Within SCAN, ordered Ga$_{0.75}$In$_{0.25}$Sb (R3m, no. 160) is found to have a calculated energy band gap of 0.00 eV. Measurements on Ga0.75In0.25Sb (alloy, F-43m) find a band gap of 0.5 eV (polycrystal, 300 K, electrical and optical).

Within PET-OMAD-S (machine-learned potential), C1 Rh3 Y1 (Pm$\bar{3}$m, no. 221) ([111] axis strained uniaxially by -1.5%) is found to have a lowest zone-center optical phonon frequency (negative if imaginary) of 116.0 cm^-1.